r²SCAN gives Mo in solid solution in HfN in #225 (chemical potentials bounded by the elemental phases or spontaneous vacancy formation, competing compounds not considered) (remark: this method missed its lab check) an equilibrium activation energy Q for diffusion via Hf vacancies in the Hf-rich limit, measured from its lowest-energy site of 4.85 eV and an activation energy for Hf-vacancy-mediated diffusion at equilibrium under N-rich conditions, referenced to the most stable site of 3.97 eV.